First-principles data

hexagonal Sr2NiCuAs2 (P-6m2, no. 187), neutral carbon interstitial, periodic cell with 24 atoms; DFT-LDA (remark: doubtful); density of states N(E) averaged over approximately E_F ± 0.4 eV: 0.369 states/eV per atom
Ba7Ca (Fm-3m); r2SCAN+SOC; density of states N(E) averaged over approximately E_F ± 0.4 eV: 1.693 states/eV per atom
tetragonal Hf3Ta3NbC7 (I4mm, no. 107), phosphorus on the carbon site (site 1 of 7), 7.14% P doping; DFT (r2SCAN); density of states N(E) averaged over approximately E_F ± 0.4 eV: 0.266 states/eV per atom
hexagonal BaAu3Bi3 (P6_3/m, no. 176); DFT (r2SCAN); density of states N(E) averaged over approximately E_F ± 0.4 eV: 0.362 states/eV per atom
monoclinic Ca3Ag2Al9 (C2/m, no. 12), germanium on the aluminum site (8-fold site), 1 of 18 replaced; DFT-LDA; density of states N(E) averaged over approximately E_F ± 0.4 eV: 0.337 states/eV per atom
rhombohedral HfZrTaSe6 (R3, no. 146); HSE12s; density of states N(E) averaged over approximately E_F ± 0.4 eV: 0.336 states/eV per atom
hexagonal Hf2GeSb (P6_3/mmc, no. 194), tin on the germanium site, 1 of 8 replaced; hybrid DFT (HSE06); density of states N(E) averaged over approximately E_F ± 0.4 eV: 0.384 states/eV per atom
LaMn2BSi2 (P4/mmm), Al substituting for Si, 1 in 8; hybrid DFT (HSE06); density of states N(E) averaged over approximately E_F ± 0.4 eV: 0.179 states/eV per atom; spin polarization near E_F: 28.78 %; total magnetization of the cell: 8.283 μ_B; largest atomic spin magnetic moment: 1.405 μ_B
tetragonal MgLaPtGe2 (I-4m2, no. 119), neutral lanthanum vacancy, periodic cell with 25 atoms; hybrid DFT (HSE06); density of states N(E) averaged over approximately E_F ± 0.4 eV: 0.247 states/eV per atom
NaPd3Ge2 (Imma); DFT-LDA; density of states N(E) averaged over approximately E_F ± 0.4 eV: 0.262 states/eV per atom
trigonal Au7In3 (P-3c1, no. 165), mercury on the gold site (next to 7 Au and 3 In), 1 of 42 replaced; DFT (PBEsol); density of states N(E) averaged over approximately E_F ± 0.4 eV: 0.242 states/eV per atom
tetragonal HfNiAl5 (P4/mmm, no. 123); r2SCAN+rVV10; density of states N(E) averaged over approximately E_F ± 0.4 eV: 0.347 states/eV per atom